Calculated properties

Compound, Space group, Case, Functional, Remark, Result
diamond-cubic Ge, Fd-3m, "O on Ge's site, at the measured lattice, charge -2", r2SCAN meta-GGA, -, Bader charge of Ge (one atom 4.0 Å from the defect's centre) -0.01 e; Bader charge of Ge (one atom 4.2 Å from the defect's centre) -0.01 e; Bader charge of Ge (one atom 4.3 Å from the defect's centre) -0.01 e; Bader charge of Ge (mean over 4 atoms 4.4 Å from the defect's centre) -0.03 e
zinc-blende SiGe, #216, "H in an interstitial position adjacent to a vacancy on the Si sublattice, an ordered alloy, charge -3, atom: Ge with 3 Si at 2.42 to 2.43 Å, 2.0 Å from the defect", r2SCAN meta-GGA, leaves out electrons in basins with no nucleus, Bader charge of Ge (ground state) -0.10 e; change in the Bader charge of Ge (from the perfect crystal) 0.25 e
alpha-quartz germanium dioxide, #152, "vacancy on the O sublattice, in the q = 0 charge state", r2SCAN meta-GGA, the vacancy's electrons may be shared out unevenly, Bader charge of Ge (one atom 1.4 Å from the defect's centre) 1.91 e; Bader charge of Ge (one atom 1.5 Å from the defect's centre) 1.89 e; Bader charge of O (one atom 2.5 Å from the defect's centre) -1.26 e; Bader charge of O (one atom 2.6 Å from the defect's centre) -1.25 e; Bader charge of O (one atom 2.7 Å from the defect's centre) -1.25 e; Bader charge of O (mean over 2 atoms 2.8 Å from the defect's centre) -1.26 e